DFT results

Compound	Functional	Sb 5p orbital occupancy per atom	Mean energy of the filled antimony 5p states measured from the valence band edge [eV]
half-Heusler PtErSb	r2SCAN	3.6	-3.64